First-principles data

an Al4 As5 Ga1(100) slab [Imm2] (8.1 Å film) was studied in DFT (r2SCAN), where its CBM depth below vacuum equals 4.1 eV.